SrAl4O7 (strontium dialuminate) (C2/c), oxygen vacancy (V_O), on the 4e position, fractional coordinates 0, 0.47, 0.25 by r2SCAN with HSE06 band edges (remark: further charges may be stable) => charge-state transition level (2+/0) referenced to the VBM 3.08 eV, charge-state transition level (2+/0) under the CBM 2.47 eV
Al2C3N6 (R-3c), titanium dopant on an aluminum site (Ti_Al) by r2SCAN with HSE06 band edges => no. of unpaired e⁻ (charge +1) 0.00, no. of unpaired e⁻ (charge 0) 1